DFT results

WF4 adsorbed on Si-terminated tetragonal WSi2(112) / detailed balance with unit sticking on rev-vdW-DF2 (remark: this method missed its lab check on binding energies; some starts fell apart, so it may be short-lived) / common logarithm of the desorption rate coefficient k_des in s⁻¹ at 200 °C -9.3 / common logarithm of the desorption rate coefficient k_des in s⁻¹ at 300 °C -4.8 / common logarithm of the desorption rate coefficient k_des in s⁻¹ at 400 °C -1.6
a 4-layer stack of WS2 in AbA BcB AbA BcB stacking, sites lettered from the bottom, anions in capitals / HSE06 on r2SCAN+rVV10 geometries (remark: not checked against measurements) / calculated bandgap 1.72 eV
amorphous Al2O3 with an OH coverage of 7.2 nm⁻², etch step *Al + *OH + HCl(g) → *Al-Cl + H2O(g) (HCl turning OH into H2O), surface unit cell of 1.11 nm² / RPBE//r2SCAN+rVV10 (remark: not checked against measurements; one patch of a glass that a learned potential made; other bonds change too; the surface is metastable, as it has a lower form) / E_ads before reaction (negative = bound) -0.10 eV
free-standing (01-11) film of 6 cation layers cut from hexagonal (P-3m1) La2O3, 2×1 slab with HF adsorbed on both sides, 5 per 55 Å² on each, indexed to a 3.9 × 3.9 × 6.1 Å cell / r2SCAN+rVV10 (remark: not checked against measurements) / σ_surf along the 7.86 Å cell vector (tension-positive convention) 0.15 N/m / tension-positive surface stress at right angles to the cell's 7.86 Å side -0.83 N/m / magnitude of the surface stress fxy (x along the 7.86 Å cell edge) 0.13 N/m
cubic In2O3, Na substituting for In, charge -1, spin 1/2, on the In site with 6 O at a mean 2.18 Å, about C1 symmetry, nucleus: In with 6 O at 2.08 to 2.40 Å, 2.4 Å from the atom with the most spin / DD-PBE0 on HSE06 geometries (remark: this charge is never the stable one) / CQ(¹¹⁵In) 129 MHz / ∫(ρ↑ − ρ↓) dV over the atom's Voronoi cell -0.006 electrons
wurtzite AlN, C substituting for N, charge 0, spin 1/2, about Cs symmetry, nucleus: Al with 4 N at 1.89 to 1.92 Å, 4.79 Å from the atom with the most spin / HSE (remark: the isotropic part lacks core polarization) / principal ²⁷Al hyperfine coupling of smallest magnitude 3.88 MHz / aluminum-27 A-tensor principal value ranked second by magnitude 4.05 MHz / aluminum-27 A-tensor principal value with the largest magnitude 8.30 MHz
(110) face of bare molybdenum, ordered monolayer of the carboxylic acid C9H18O2 (R-COOH → RCOO* + ½ H2, R = octyl), 4.09 molecules per square nanometre, with 2 in the computational cell / rev-vdW-DF2 (remark: this kind of calculation missed its lab check; such changes were mostly too negative; a carboxylate has bent over, and binds through its carbon too) / work function change upon coating -0.81 eV
gaseous HfCpMe3, name: (cyclopentadienyl)trimethylhafnium / r2SCAN-D4//ωB97X-D3(BJ) (remark: not checked against measurements) / vertical ionisation energy (VIE) 8.35 eV / adiabatic ionisation potential (AIP) 8.12 eV